Calculated properties

* Ru(0001) with one hcp-bound O atom per four top-layer Ru atoms (2×2 periodicity), surface Ru atom (bonded to O and 9 Ru, and to C and W of the adsorbate; 1.1 Å below the adsorbate-free surface's top heavy atom; one of 2 alike) beside reacted W(CO)6 (split into C5O5W (on Ru) and CO (on Ru)), coverage 0.99 per nm²: r2SCAN+rVV10 (remark: other products may be lower) bond length Ru-O 2.05 Å, shortest bond length Ru-Ru 2.64 Å, longest bond length Ru-Ru 2.82 Å, bond length Ru-C (to the adsorbate) 2.33 Å, bond length Ru-W (to the adsorbate) 2.74 Å